First-principles data

[r2SCAN+U] Na4FeO5 (P-1): atomic volume = 11.5 Å^3/atom
[r2SCAN] Cu3SnS4 (I-42m): volumetric mass density = 4.73 g/cm^3, E_coh per atom = 3.77 eV/atom, density of states at the Fermi energy = 0.483 per eV per atom [measured: density = 4.56 g/cm³ (kuramite)]
[r2SCAN+U] Fe5F14 (C2): max. atomic moment = 4.08 μB, saturation magnetization = 0.17 T, energy of the lowest non-ferromagnetic order relative to the ferromagnetic state = -100 meV per magnetic atom
[r2SCAN+rVV10] NaRu3P3 (I4/mmm): calculated bandgap = 0.00 eV
[PBE] AgHgF7 (Imma): volumetric mass density = 4.19 g/cm^3, energy above the convex hull of competing phases = -19 meV atom⁻¹, E_coh per atom = 2.16 eV/atom
[PBE] Na2AuBi (Cmcm): atomic volume = 27.6 Å^3/atom
[r2SCAN+rVV10] Li4TiS4 (P4_2/nmc): net magnetization = 0.00 μ_B/atom
[r2SCAN] K2NaGdF6 (Fm-3m): volumetric mass density = 3.62 g/cm^3, energy above the convex hull of competing phases = 71 meV atom⁻¹, E_coh per atom = 4.70 eV/atom
[r2SCAN] Na2NiP2 (Cmcm): net magnetization = 0.00 μ_B/atom
[r2SCAN] ThMnPN (P4/nmm): volumetric mass density = 7.65 g/cm^3, E_coh per atom = 5.81 eV/atom
[r2SCAN] La3Ni2Si2B12 (I4/mmm): K0 = 164 GPa
[r2SCAN+rVV10] V3F7 (C2/c): volumetric mass density = 3.97 g/cm^3, energy above the convex hull of competing phases = -5 meV atom⁻¹, E_coh per atom = 5.26 eV/atom